DFT results

- Pca21-phase Hf₀.₅Zr₀.₅O₂ doped with 6.25% Al and 6.25% Y (cation-site basis) and containing 3.12% compensating O vacancies (O-site basis), zero stress, one Hf₁₄Zr₁₄Al₂Y₂O₆₂ SQS supercell, coherent switching, oxygen moving across the cation planes, Pbcm pathway: HSE06 on r2SCAN+rVV10 geometries (remark: not checked against measurements) switching barrier 176.1 meV per formula unit
- CuAl₂ (copper dialuminide) (I4/mcm), freestanding 2.83 nm thick membrane with (110) surface orientation, made, 27 atomic layers thick, Al surface and Cu subsurface layers on each side, 0.77 Å apart before relaxation: RPBE on rescaled r2SCAN geometries density of states at the Fermi level 0.366 states/(eV atom)